Computed values

Ca₁₅CuS₁₆ in I4/mmm, No. 139 | DFT (r2SCAN) | total magnetic moment per atom: 0.00 μB/atom
Sr₂CuO₂Br in R3̄m, No. 166 | r2SCAN+rVV10 | total magnetic moment per atom: 0.00 μB/atom